ordered KNa0.5Li0.5ZnTe2 (No. 21) by PBEsol -> polycrystalline transverse sound velocity 1.455 km/s, elastic Debye temperature θD 157.8 K
Ta2Nb2Co4SiGe3 (I-42m) by PET-OMat-S (machine-learned potential) -> polycrystalline transverse sound velocity 3.182 km/s, elastic Debye temperature θD 424.7 K
K2AcYSe4 (No. 10) by PBEsol -> polycrystalline transverse sound velocity 2.116 km/s, elastic Debye temperature θD 222.9 K
Zr2Zn2Al3In (Fmmm) by PET-OMat-S (machine-learned potential) -> polycrystalline transverse sound velocity 3.354 km/s, elastic Debye temperature θD 422.4 K
ordered WSi0.5Ge0.5 (No. 47) by HSE06 -> polycrystalline transverse sound velocity 2.437 km/s, elastic Debye temperature θD 331.5 K
Y4Sc2WO12 (No. 1) by HISS -> polycrystalline transverse sound velocity 3.689 km/s, elastic Debye temperature θD 526.0 K
RbLi2BiBrCl5 (No. 1) by PBEsol -> polycrystalline transverse sound velocity 1.486 km/s, elastic Debye temperature θD 159.1 K
Hg3STeSe (P21) by PBEsol -> polycrystalline transverse sound velocity 1.330 km/s, elastic Debye temperature θD 144.7 K